Calculated properties

baddeleyite-type hafnium dioxide, interstitial Ta atom, charge +2, spin 1/2, about C1 symmetry; DFT-HSE06; total spin population on the Hf atoms 0.23 electrons; total spin population on the O atoms 0.27 electrons; total spin population on the Ta atoms 0.50 electrons
hafnium orthosilicate (I4_1/amd, No. 141), vacancy on the Hf sublattice, charge +2, spin 1, about C2 symmetry; PBEsol on HSE06 geometries (remark: the state is in doubt); total spin population on the Hf atoms -0.02 electrons; total spin population on the O atoms 2.04 electrons; total spin population on the Si atoms -0.01 electrons
α-quartz silicon dioxide, defect pair of a vacancy on the O sublattice and a Hf substitutional on Si, charge +1, spin 1/2, about C1 symmetry; r2SCAN on HSE06 geometries (remark: this charge is never the stable one); total spin population on the Hf atoms 0.28 electrons; total spin population on the O atoms 0.28 electrons; total spin population on the Si atoms 0.44 electrons
c-silicon, interstitial Hf atom, charge 0, spin 1, about C3v symmetry; PBEsol on HSE06 geometries (remark: the ground state is unsure; sensitive to the k-mesh); total spin population on the Hf atoms 0.31 electrons; total spin population on the Si atoms 1.69 electrons
HfZrO4 (Pc), Si on Hf's site, polar orthorhombic phase, Hf and Zr in alternate (001) planes, charge +1, spin 1/2, about C1 symmetry; DD-PBE0 on HSE06 geometries; total spin population on the Hf atoms -0.02 electrons; total spin population on the O atoms 1.03 electrons; total spin population on the Si atoms 0.00 electrons; total spin population on the Zr atoms -0.01 electrons